Simulation summary

Formula	Symmetry	System	Method	Remark	Result
Sr₂HfPt₄Ge₃	C222	Au_Pt center (site 1 of 3), 1 out of 12	hybrid DFT (HSE06)	-	N(E) within ~0.4 eV of EF 0.418 states/eV per atom
Ba₅Ge₂Bi	I4/mcm	neutral Va_Ba center (8-fold site), 32-atom supercell, referenced to the pure elements	hybrid DFT (HSE06)	doubtful: it includes the strain energy of another functional's geometry	formation enthalpy 1.23 eV
Sn₂Si₅Ge₇	P1	neutral Si_Sn center (site 1 of 2), periodic cell with 28 atoms	GW (G0W0@r²SCAN)	-	calculated widest band gap in the vicinity of the Fermi level 0.938 eV; calculated energy of the lowest unoccupied state relative to the highest occupied state 0.938 eV
CaMnFeGe₂	I-4m2	neutral Hᵢ center, 25-atom supercell, referenced to the pure elements	SevenNet-l3i5 (machine-learned potential)	-	formation enthalpy -0.08 eV
K₈CaSe₉	Cm	middle pair	DFT (r2SCAN)	-	unit cell dimension a 15.25 Å; b-axis lattice constant 15.12 Å; lattice parameter c 10.69 Å; d_min(Ca–Ca) 4.396 Å
NaAgIn₂Te₄	I-42m	-	DFT (r2SCAN)	-	average volume per atom 35.9 Å³/atom
ordered Cd₀.₂₅Hg₀.₇₅Te	R3m	neutral Cd_Hg center (site 3 of 3), periodic cell with 32 atoms	DFT (r2SCAN)	-	calculated energy of the lowest unoccupied state relative to the highest occupied state 0.000 eV
ScSbTe	I4/mmm	(100)-oriented surface, thickness t = 6.2 Å	SCAN+rVV10	doubtful: it includes the strain energy of another functional's geometry	surface energy 0.93 J/m^2
Ag₃InAl₂Se₆	I-4	-	DFT-PBEsol	-	elastic modulus C13 51.69 GPa; elastic modulus C33 69.30 GPa; elastic modulus C44 21.65 GPa; Poisson's ratio (Voigt–Reuss–Hill average) 0.370
Sc₂SiS	R-3m	(11-20)-oriented surface, thickness t = 3.7 Å	DFT (r2SCAN)	-	avg. NN distance rNN 2.511 Å; distance between the top and bottom atomic planes of the slab 2.429 Å; closest atom–atom distance 2.492 Å
ordered AlP₀.₄As₀.₄Sb₀.₂	Cm	(010)-oriented surface, thickness t = 8.0 Å	WC	-	IP 5.26 eV
Ga₅AlP₅As	P3m1	N_P center (site 1 of 5), 1 out of 15	r²SCAN+D3(BJ)-ATM	-	substitution energy 0.97 eV